DFT results

Within BEEF-vdW, Pb substituting for Ga in BaZn3Ga4 in P4/mmm (1 in 16) is found to have a density of states within about 0.4 eV of the Fermi level of 0.369 states/eV per atom.